Crystal	Space group	System	Method	Result
tetragonal MnCrPt6	P4/mmm	-	HSE06	calculated E_gap 0.0 eV
BaZrAs2O8	P-3	Ge substituting for As, 1 in 6	r2SCAN+D3(BJ)	energy of substitution 1.4 eV